First-principles data

Hf6PtGe2 (P31m, No. 157), Ag-for-Pt substitution (Ag(Pt)), 1 in 6
functional: DFT (PBEsol)
DOS near EF (about ±0.4 eV): 0.830 states/eV per atom